First-principles data

Compound, System, Theory, Remark, (c − c₀)/c₀ expected on cell optimisation [%], Lattice strain perpendicular to the c axis upon cell relaxation [%], Linear lattice strain per unit dopant concentration [Å³], Calculated lattice-strain contribution to the doping-induced band gap change [eV]
4H-SiC (P63mc) with Tl on 6.25% of the C sites (3.0×10²¹ cm⁻³), "periodic array of neutral dopants, site beside 4 Si (hexagonal), at the undoped r2SCAN lattice, site symmetry 3m", DFT-r2SCAN, "not checked against measurements; the structure may be peculiar to so small a cell; another form is close in energy, and other methods may prefer it", 3.592, 1.573, 7.43, -0.099